HSE06 predicts that a substitutional titanium impurity at the aluminum site (Ti_Al) in AlN (charge 0, spin 1/2, about Cs symmetry, nucleus: Al with 4 N at 1.88 to 1.90 Å, 3.03 Å from the atom with the most spin, mean of 2 alike) has a quadrupole coupling constant CQ(²⁷Al) of -1.80 MHz, a η of 0.60, a net unpaired spin inside the atomic Voronoi polyhedron of 0.004 electrons, a local s-channel spin population (PAW-sphere projection) of 0.002 electrons, a PAW-sphere p spin population of the atom of 0.001 electrons and a d-orbital spin population in the atom's PAW sphere of 0.001 electrons.